Crystal  Case  Functional  Remark  Result
(V_N + 2H) defect near the interface of Si3N4 on the polar surfaces of GaN  1.5 Å from the Ga-face GaN (0001) interface (interface 1) into the amorphous Si3N4  HSE06 hybrid DFT  one site in one model; a metastable level; the passivant doesn't stay bonded at the defect; the defect moves or rebonds away from this site; this method missed its lab check  ε(+3/+2) − E_VBM, GaN 1.86 eV
interstitial O near the interface of Al2SiO5 on GaN(0001)  0.0 Å into the amorphous Al2SiO5 from interface 2, the N face, (000-1), of GaN against Al2SiO5, bonded to 1 Al + 3 Ga at charge +2, bonded to 1 Ga + 2 Si at charge -2  TASK  one site in one model; the same calculation in HSE06 missed its lab check  ε(0/-2) − E_VBM, GaN 2.11 eV